First-principles data

Formula	Space group	System	Functional	Result
VCo₆Ge	P4/mmm, tetragonal	-	PBEsol	density of states within about 0.4 eV of the Fermi level 1.278 states/eV per atom; spin polarisation near the Fermi level -36.28 %; largest spin moment on one atom 1.480 μB
Rb₂TeBr₆	I4/m, tetragonal	(101) facet, 6.2 Å thick film	HSE06	computed smallest direct gap 3.284 eV
BaPdS₂	Cmcm, orthorhombic	(110) facet, 5.7 Å thick film	r2SCAN	ionization energy 3.45 eV
Al₂Te₃	I4₁md, tetragonal	neutral Te vacancy (2-fold site), tellurium-rich, 40 atoms/cell	r2SCAN	formation energy 2.77 eV